| compound | system | functional | remark | result |
|---|---|---|---|---|
| Hf-site In near the a-HfO₂/a-InGaZn₄O₇ interface | site in the amorphous HfO₂ film, 1.1 Å off interface 2, CN = 6 (O) | HISS | one site in one model; a metastable level in HSE06; involves a charge at which the stack's own anions bond to each other; the same calculation in HSE06 missed its lab check | (+1/0) charge transition level above the VBM of amorphous InGaZn₄O₇ 2.14 eV |
| O vacancy with 2 of its neighboring O swapped for 2 N, near the a-Al₂O₃/a-InGaZn₄O₇ interface | 0.2 Å into the a-Al₂O₃ from interface 1 | DFT-HSE06 | one site in one model; the glass itself may hold the carrier; includes a wider rearrangement of the stack; its depth differs with its charge; this method missed its lab check | (+4/+3) charge transition level above the VBM of amorphous InGaZn₄O₇ 0.79 eV |